Simulation summary

MoWO6 (space group P4/mmm) (+1.5% biaxial strain in the (001) plane, other dimensions held) was studied in PBEsol, where its lowest Γ-point phonon frequency excluding acoustic modes (imaginary reported as negative) equals -421.7 cm⁻¹.